Task: estimate the r²SCAN+rVV10 result for the reaction [C2F3O2]* + MoCl5 → Cl* + [C2F3O2]MoCl4 at a full inhibitor layer of CF3COOH (bound by CF3COOH + OH* → C2O2F3* + H2O; 3.4 per nm²), less one molecule per cell, on a-SiO2 with an OH site density of 4.1 sites/nm² (surface cell area 1.45 nm²) (remark: one patch of a glass that a learned potential made; the slab has a lower form).
Answer: d_TS(Mo–O), reacting atoms 2.20 Å, d_TS(Cl–Si), reacting atoms 2.23 Å, d_TS(Mo–Cl), reacting atoms 2.50 Å and d_TS(O–Si), reacting atoms 2.47 Å